Computed values

GGA-PBE run on Co-Ni-Cu compound CoNiCu (space group Imm2), ε_biax = +1.5% in the (100) plane finished: electronic density of states near the Fermi level (within about 0.2 eV) = 1.145 states/eV per atom, mean magnitude of the group velocity on the Fermi surface = 2.413 10⁵ m/s, spin polarization near the Fermi level = -72.82 %, largest local magnetic moment (spin contribution) = 1.699 Bohr magnetons
LAK run on C54-TiSi2 finished: electronic density of states near the Fermi level (within about 0.2 eV) = 0.335 states/eV per atom
LDA run on Re-Ru compound ReRu9 (space group P-6m2), ε_biax = -0.5% in the (0001) plane finished: electronic density of states near the Fermi level (within about 0.2 eV) = 0.774 states/eV per atom, E_strained − E_unstrained = 2.029 meV per atom, average in-plane stress (tensile positive) = -4.012 GPa
GGA-PBEsol run on NiSi2 (nickel silicide) (space group Fm-3m), ε_biax = +1.5% in the (001) plane finished: electronic density of states near the Fermi level (within about 0.2 eV) = 0.296 states/eV per atom, mean magnitude of the group velocity on the Fermi surface = 6.597 10⁵ m/s, E_strained − E_unstrained = 2.096 meV per atom, average in-plane stress (tensile positive) = 1.833 GPa